Computed values

triclinic Ag$_{8}$LiNaCl$_{10}$ (P-1, no. 2) by RPBE (remark: doubtful: it includes the strain energy of another functional's geometry) -> formation energy -0.7 eV/atom